DFT results

## KPu2SnBr8 (space group P2/m)
r²SCAN+rVV10 results
magnetic moment on the plutonium atom: 5.19 μB

## FeNi4Ir2 (space group C2/m)
r2SCAN meta-GGA results
magnetic moment on the iron atom: 3.12 μB
magnetic moment on the iridium atom: 0.60 μB

## Hf2FeCoPt2Al2 (space group P-4m2)
r2SCAN meta-GGA results
magnetic moment on the cobalt atom: 1.65 μB

## La4CuSe3 (space group P2/c)
r²SCAN+rVV10 results
magnetic moment on the copper atom: 0.04 μB